Calculated properties

a pair of In₂S₃ monolayers isostructural with α-In₂Se₃ and stacked as AbBcA (lower, fourfold side down) and BaCcB (upper, fourfold side up) (site order bottom to top, uppercase = anion, symmetric double-gate doping, Tel = 300 K, fixed ions, ΔV = V_vac(top) − V_vac(bottom), each extrapolated to the midplane of the outermost atoms) was studied in rev-vdW-DF2 (remark: the same calculation in r2SCAN+rVV10 missed its lab check), where its potential step at a p-type carrier density of 3×10¹³ cm⁻² equals 8.4 mV, its potential step at a p-type carrier density of 1×10¹³ cm⁻² equals 9.9 mV, its potential step at a p-type carrier density of 0.3×10¹³ cm⁻² equals 10.6 mV, its ΔV (undoped) equals 10.9 mV, its potential step at an n-type carrier density of 0.3×10¹³ cm⁻² equals 10.5 mV and its potential step at an n-type carrier density of 1×10¹³ cm⁻² equals 9.7 mV. parallel bilayer GaSe with AbbA BccB stacking (site order bottom to top, uppercase = anion, symmetric double-gate doping, Tel = 300 K, fixed ions, ΔV = V_vac(top) − V_vac(bottom), each extrapolated to the midplane of the outermost atoms) was studied in r2SCAN+rVV10 (remark: this method missed its lab check), where its potential step at a p-type carrier density of 3×10¹³ cm⁻² equals -11.2 mV, its potential step at a p-type carrier density of 1×10¹³ cm⁻² equals -14.9 mV, its potential step at a p-type carrier density of 0.3×10¹³ cm⁻² equals -16.8 mV, its ΔV (undoped) equals -17.7 mV, its potential step at an n-type carrier density of 0.3×10¹³ cm⁻² equals -14.3 mV and its potential step at an n-type carrier density of 1×10¹³ cm⁻² equals -7.4 mV. Within rev-vdW-DF2 with spin-orbit coupling, a 4-layer stack of H-MoTe2 in AbA BcB CaC AbA stacking (site order bottom to top, uppercase = anion, symmetric double-gate doping, Tel = 300 K, fixed ions, ΔV = V_vac(top) − V_vac(bottom), each extrapolated to the midplane of the outermost atoms) (remark: the same calculation in r2SCAN+rVV10 missed its lab check) is found to have a potential step at a p-type carrier density of 3×10¹³ cm⁻² of -24.1 mV, a potential step at a p-type carrier density of 1×10¹³ cm⁻² of -70.7 mV, a potential step at a p-type carrier density of 0.3×10¹³ cm⁻² of -135.6 mV, a ΔV (undoped) of -178.5 mV, a potential step at an n-type carrier density of 0.3×10¹³ cm⁻² of -158.9 mV and a potential step at an n-type carrier density of 1×10¹³ cm⁻² of -119.6 mV. AbA BcB-stacked Janus bilayer WSSe (Se-W-S/S-W-Se) (site order bottom to top, uppercase = anion, symmetric double-gate doping, Tel = 300 K, fixed ions, ΔV = V_vac(top) − V_vac(bottom), each extrapolated to the midplane of the outermost atoms) was studied in LDA (remark: the same calculation in r2SCAN+rVV10 missed its lab check), where its potential step at a p-type carrier density of 3×10¹³ cm⁻² equals -83.2 mV, its potential step at a p-type carrier density of 1×10¹³ cm⁻² equals -91.3 mV, its potential step at a p-type carrier density of 0.3×10¹³ cm⁻² equals -94.3 mV, its ΔV (undoped) equals -95.6 mV, its potential step at an n-type carrier density of 0.3×10¹³ cm⁻² equals -88.1 mV and its potential step at an n-type carrier density of 1×10¹³ cm⁻² equals -73.0 mV. Within rev-vdW-DF2 with spin-orbit coupling, an α-In₂Se₃/α-In₂Se₃ bilayer (top layer fourfold side down, bottom layer fourfold side up, stacking AcBbA BcCaB) (site order bottom to top, uppercase = anion, symmetric double-gate doping, Tel = 300 K, fixed ions, ΔV = V_vac(top) − V_vac(bottom), each extrapolated to the midplane of the outermost atoms) (remark: the same calculation in r2SCAN+rVV10 missed its lab check) is found to have a potential step at a p-type carrier density of 3×10¹³ cm⁻² of -0.6 mV, a potential step at a p-type carrier density of 1×10¹³ cm⁻² of -2.4 mV, a potential step at a p-type carrier density of 0.3×10¹³ cm⁻² of -5.7 mV, a ΔV (undoped) of -10.7 mV, a potential step at an n-type carrier density of 0.3×10¹³ cm⁻² of -11.9 mV and a potential step at an n-type carrier density of 1×10¹³ cm⁻² of -14.3 mV. a 4-layer stack of InSe in AbbA BccB AbbA BccB stacking (site order bottom to top, uppercase = anion, symmetric double-gate doping, Tel = 300 K, fixed ions, ΔV = V_vac(top) − V_vac(bottom), each extrapolated to the midplane of the outermost atoms) was studied in LDA (remark: the same calculation in r2SCAN+rVV10 missed its lab check), where its potential step at a p-type carrier density of 3×10¹³ cm⁻² equals -11.5 mV, its potential step at a p-type carrier density of 1×10¹³ cm⁻² equals -12.5 mV, its potential step at a p-type carrier density of 0.3×10¹³ cm⁻² equals -13.1 mV, its ΔV (undoped) equals -13.4 mV, its potential step at an n-type carrier density of 0.3×10¹³ cm⁻² equals -13.1 mV and its potential step at an n-type carrier density of 1×10¹³ cm⁻² equals -12.5 mV. a 4-layer stack of BN in Ab Bc Ca Ab stacking (sites lettered from the bottom, anions in capitals, doped by two symmetric gates, carriers at 300 K, atoms held fixed, steps are vacuum above minus below, each extrapolated to the plane midway between the outermost atoms) was studied in rev-vdW-DF2 with spin-orbit coupling (remark: the same calculation in r2SCAN+rVV10 missed its lab check), where its potential step at a p-type carrier density of 3×10¹³ cm⁻² equals 21.1 mV, its potential step at a p-type carrier density of 1×10¹³ cm⁻² equals 145.7 mV, its potential step at a p-type carrier density of 0.3×10¹³ cm⁻² equals 325.7 mV and its ΔV (undoped) equals 415.6 mV. Within rev-vdW-DF2, a vertical heterojunction of single-layer WS₂ over single-layer MoS₂ in parallel AbA CaC stacking (sites lettered from the bottom, anions in capitals, strained to a common lattice, doped by two symmetric gates, carriers at 300 K, atoms held fixed, steps are vacuum above minus below, each extrapolated to the plane midway between the outermost atoms) (remark: the same calculation in r2SCAN+rVV10 missed its lab check) is found to have a potential step at a p-type carrier density of 3×10¹³ cm⁻² of 119.8 mV, a potential step at a p-type carrier density of 1×10¹³ cm⁻² of 106.0 mV, a potential step at a p-type carrier density of 0.3×10¹³ cm⁻² of 100.2 mV, a ΔV (undoped) of 97.5 mV, a potential step at an n-type carrier density of 0.3×10¹³ cm⁻² of 119.7 mV and a potential step at an n-type carrier density of 1×10¹³ cm⁻² of 159.0 mV. Within LDA, the AbA BcB AbA polytype of 3-layer WSe₂ (site order bottom to top, uppercase = anion, symmetric double-gate doping, Tel = 300 K, fixed ions, ΔV = V_vac(top) − V_vac(bottom), each extrapolated to the midplane of the outermost atoms) (remark: the same calculation in r2SCAN+rVV10 missed its lab check) is found to have a potential step at a p-type carrier density of 3×10¹³ cm⁻² of 0.0 mV, a potential step at a p-type carrier density of 1×10¹³ cm⁻² of 0.0 mV, a potential step at a p-type carrier density of 0.3×10¹³ cm⁻² of 0.0 mV, a ΔV (undoped) of 0.0 mV, a potential step at an n-type carrier density of 0.3×10¹³ cm⁻² of 0.0 mV and a potential step at an n-type carrier density of 1×10¹³ cm⁻² of 0.0 mV. Within rev-vdW-DF2, 3L MoS₂ (AbA CaC AbA) (site order bottom to top, uppercase = anion, symmetric double-gate doping, Tel = 300 K, fixed ions, ΔV = V_vac(top) − V_vac(bottom), each extrapolated to the midplane of the outermost atoms) (remark: the same calculation in r2SCAN+rVV10 missed its lab check) is found to have a potential step at a p-type carrier density of 3×10¹³ cm⁻² of 0.0 mV, a potential step at a p-type carrier density of 1×10¹³ cm⁻² of 0.0 mV, a potential step at a p-type carrier density of 0.3×10¹³ cm⁻² of 0.0 mV, a ΔV (undoped) of 0.0 mV, a potential step at an n-type carrier density of 0.3×10¹³ cm⁻² of 0.0 mV and a potential step at an n-type carrier density of 1×10¹³ cm⁻² of 0.0 mV. Within rev-vdW-DF2, a 4-monolayer-thick MoSe₂ film stacked AbA/BcB/AbA/BcB from bottom to top (site order bottom to top, uppercase = anion, symmetric double-gate doping, Tel = 300 K, fixed ions, ΔV = V_vac(top) − V_vac(bottom), each extrapolated to the midplane of the outermost atoms) (remark: the same calculation in r2SCAN+rVV10 missed its lab check) is found to have a potential step at a p-type carrier density of 3×10¹³ cm⁻² of -51.5 mV, a potential step at a p-type carrier density of 1×10¹³ cm⁻² of -60.9 mV, a potential step at a p-type carrier density of 0.3×10¹³ cm⁻² of -58.1 mV, a ΔV (undoped) of -55.0 mV, a potential step at an n-type carrier density of 0.3×10¹³ cm⁻² of -55.6 mV and a potential step at an n-type carrier density of 1×10¹³ cm⁻² of -53.3 mV. a parallel bilayer of MoSe2 on WSe2 in AbA CaC stacking (sites lettered from the bottom, anions in capitals, strained to a common lattice, doped by two symmetric gates, carriers at 300 K, atoms held fixed, steps are vacuum above minus below, each extrapolated to the plane midway between the outermost atoms) was studied in r2SCAN+rVV10 (remark: this method missed its lab check), where its potential step at a p-type carrier density of 3×10¹³ cm⁻² equals -61.4 mV, its potential step at a p-type carrier density of 1×10¹³ cm⁻² equals -15.4 mV, its potential step at a p-type carrier density of 0.3×10¹³ cm⁻² equals 3.9 mV, its ΔV (undoped) equals 12.9 mV, its potential step at an n-type carrier density of 0.3×10¹³ cm⁻² equals -14.2 mV and its potential step at an n-type carrier density of 1×10¹³ cm⁻² equals -73.3 mV.